Computed values

- Ta2ZrNbSi3Ge in Pm, No. 6, 1 + 1 superlattice: LDA density of electronic states g(E) within roughly 0.4 eV on either side of the Fermi level 0.496 states/eV per atom
- ZrTaCN in R3m: r²SCAN density of electronic states g(E) within roughly 0.4 eV on either side of the Fermi level 0.285 states/eV per atom
- Cr2S2Se, sheet, two layers, turned 180°, S over Cr: r²SCAN magnetization M 1.20 μ_B/atom
- Cd4Zn2Se3S3 in Pm, No. 6, 1 + 1 superlattice: GGA-PBEsol mean interatomic distance between sulfur and its 4 nearest neighbouring atoms 2.476 Å, mean interatomic distance between selenium and its 4 nearest neighbouring atoms 2.561 Å
- GeBrI, isolated sheet, two layers, turned 180°, I over Br: LDA calculated E_gap 1.73 eV
- NaInSe2 in I-42d, No. 122: GGA-PBEsol m_e* 0.20 m_0
- Cd3ZnS2Te2 in Pm, No. 6: Stillinger-Weber (force field) volume 27.9 Å³ per atom
- RbYF4 in R-3m: GGA-PBE (remark: doubtful: it includes the strain energy of another functional's geometry) formation energy per atom -3.72 eV atom⁻¹